Calculated properties

At the r²SCAN level, Ba2MgAgAl4 (space group C2/m) (-1.6% uniaxial strain along [010]) shows a D(E) averaged from about 0.2 eV below to about 0.2 eV above E$_F$ of 0.581 states/eV per atom, an energy relative to the unstrained structure of 1.587 meV atom⁻¹ and a σ$_{uniaxial}$ (tensile > 0) of -1.138 GPa.
According to GGA-PBEsol, cubic NaHgPbSb (space group F$\bar{4}$3m) has a ΔE$_f$ of -0.18 eV/atom.
According to HSE, tetragonal K$_3$In$_2$Br$_5$ (space group I4/mmm) (-3.6% biaxial strain in the (100) plane, other dimensions held) has a calculated minimum direct energy gap of 2.018 eV.
At the HSE level, orthorhombic CaNiGe$_2$ (space group Cmcm) shows a ΔE$_f$ of -0.54 eV/atom.
At the GGA-PBEsol level, monoclinic BaAu$_2$Al$_2$ (space group C2/m) (at 0.5 GPa) shows a cell volume per atom of 22.6 A^3/atom.
At the r²SCAN level, InGaB2N4 (space group I-42m) shows a hole eff. mass (directional harmonic avg.) of 0.484 m0, a shear modulus (VRH average) of 142.7 GPa, a Young's modulus (Voigt–Reuss–Hill average) of 358.1 GPa, a C11 of 364.1 GPa and a C12 of 168.3 GPa.
According to evGW0@PBEsol, trigonal RbIrS$_2$ (space group P$\bar{3}$m1) has a calculated minimum direct energy gap of 2.219 eV.
According to EAM (force field), orthorhombic Fe$_2$Co$_3$Pt$_2$Ni (space group Pmm2) (remark: without LO-TO splitting) has a highest optical phonon frequency at Γ of 331 1/cm.